Calculated properties

LuSc5Se4S4 (P-1, no. 2) / MACE-MPA-0 (machine-learned potential) / shear modulus (Hill average): 40.97 GPa / Young's modulus (Hill average): 98.55 GPa / highest zone-centre vibration of the computed cell: 295.4 cm⁻¹ / energy of mixing from Sc3Se2S2 and Lu3Se2S2 in the C2/m structure: 0.022 meV/atom / Poisson's ratio (Hill average): 0.203 / longitudinal speed of sound in a polycrystal: 4.893 km/s
Ti5CuNi2 (I4/mmm, no. 139) / MACE-MPA-0 (machine-learned potential) / energy of formation: -0.18 eV/atom
WNi7 (P-6m2, no. 187), Pt_Ni (site 2 of 3), substitution level 1/21 / r²SCAN (remark: doubtful: it includes the strain energy of another functional's geometry) / substitution energy: -0.24 eV
spinel Ni2GeO4, Au_Ge, substitution level 1/4 / r²SCAN+rVV10 (remark: doubtful) / net spin moment of the cell: 13 μB / largest spin moment on one atom: 1.566 μB
SrMn2F6 (C2/m) / r²SCAN+rVV10 (remark: not the ground state) / net moment: 1.11 μB/atom
Cs2Ni3S4 (Fmmm, no. 69), neutral S_Ni (site 2 of 2), 36 atoms per supercell / PBEsol+DMFT / largest lasting moment of a d shell in the paramagnet: 0.035 μB / largest instantaneous moment of a d shell: 0.958 μB
HfNb2B4 (Immm, no. 71) / HSE / computed band gap: 0.00 eV
VMo11, (001) film, ≈13-Å-thick layer, film plane {110} in the underlying cubic frame, outermost Mo exchanged for W / HSE / work function: 4.97 eV
ScPdNiGa(110) (F-43m, no. 216), film thickness 6.5 Å / HSE (remark: doubtful: it includes the strain energy of another functional's geometry) / surface energy: 1.33 J/m2
PbSnSe2(100) (P4/nmm, no. 129), film thickness 6.5 Å / HSE (remark: doubtful: it includes the strain energy of another functional's geometry) / surface energy: 0.37 J/m2
Cd2Mg3ZnO6 (Cm) / GGA-PBEsol / mean electron mass: 0.25 m_e
IrPdGe2 (Pmn21) / vdW-DF3-opt2 (remark: doubtful: it includes the strain energy of another functional's geometry) / energy of formation: -0.40 eV/atom
Y6ScAlN8 (R-3m, no. 166), neutral N_i, 48 atoms per supercell / HSE / computed widest gap near the Fermi level: 0.406 eV / computed gap between filled and empty levels: 0.000 eV
TlFeF6 (R-3, no. 148), neutral Li_i, 32 atoms per supercell / DFT-LDA / net spin moment of the cell: 19 μB / largest spin moment on one atom: 3.974 μB
Ba4ZnCd3O4S4 (Cm, no. 8) / GGA-PBEsol / density: 5.223 g/cm³ / mean distance to the nearest neighbour: 2.288 Å / lattice constant a: 25.42 Å / lattice constant b: 4.151 Å / lattice constant c: 7.188 Å / β of the conventional cell: 106.4 °
Pb6SnS7 (R-3), Se substituting for S (next to 5 Pb and 1 Sn), 7.14% Se / HSE / mean distance from the doped site to its 6 nearest neighbours: 3.040 Å
Ba2LaRuO6 (P-1, no. 2), Se_O (site 3 of 3), substitution level 1/24 / HSE (remark: not the ground state) / computed widest gap near the Fermi level: 2.043 eV / computed gap between filled and empty levels: 2.043 eV / net spin moment of the cell: 12 μB / largest spin moment on one atom: 1.876 μB
MgZnSi2O6(001) (C2/c, no. 15), film thickness 9.9 Å / r²SCAN / surface energy: 1.37 J/m2
GeS (Amm2, no. 38), neutral V_Ge (4-fold site), 24 atoms per supercell / DFT-LDA / density of states within about 0.4 eV of the Fermi level: 0.297 states/eV per atom
rhombohedral double perovskite Ba2BiTaO6, Pd_Ta, substitution level 1/4 / r²SCAN / lattice constant a: 6.034 Å / lattice constant c: 14.70 Å / mean distance from the doped site to its 6 nearest neighbours: 2.071 Å / change in volume per atom: -2.106 %
Na2AgTl3S6 (C2/m, no. 12) / r²SCAN / transverse speed of sound in a polycrystal: 1.675 km/s / elastic Debye temperature: 200.9 K
NiZnGa (P4_2/mmc, no. 131) / GGA-PBEsol / bulk modulus: 120 GPa
YNiIn2 (Cmcm), (001) surface, 14.5 Å film / r²SCAN / computed band gap: 0.00 eV
SnGe2Se2Te (P3m1, no. 156) / r²SCAN+SOC (remark: doubtful: it includes the strain energy of another functional's geometry) / energy of formation: -0.18 eV/atom
delafossite AgInO2 (R-3m, no. 166), Te_Ag, 14.3% Te substitution / r²SCAN / net spin moment of the cell: 1 μB / largest spin moment on one atom: 0.171 μB
Pb4Cd2Sn2AsTe7 (P1, no. 1), close dopant pair / MACE-MPA-0 (machine-learned potential) (remark: doubtful: the cells may differ in a second way, such as a distortion that only some of them made, so their differences needn't come from the stated change) / interaction energy of the pair (negative for attraction): 0.153 eV
SrAgZn2In(010) (Imm2, no. 44), film thickness 8.7 Å / GGA-PBEsol / density of states within about 0.2 eV of the Fermi level: 0.562 states/eV per atom
CaTaNO2(100) (I4/mcm, no. 140), film thickness 8.1 Å / HSE / ionization energy: 5.79 eV
Nb5Se4 (I4/m, no. 87), Mo_Nb (7-fold site), substitution level 1/15 / WC / density of states within about 0.4 eV of the Fermi level: 0.588 states/eV per atom
Na2AgPO4 (I-42m), neutral P vacancy, 32-atom cell / r²SCAN (remark: doubtful: the result may have an error that comes from the set-up or the analysis) / mean outward shift of the defect site's first shell of neighbours: -0.389 Å
Y3RuGa3Ge2 (P-62m, no. 189) / PET-OMAD-S (machine-learned potential) / lowest optical phonon at the zone centre (negative if imaginary): 113.5 cm⁻¹
AlInGa4Te3S3 (Cm) / DFT-LDA / volume: 24.8 Å³/atom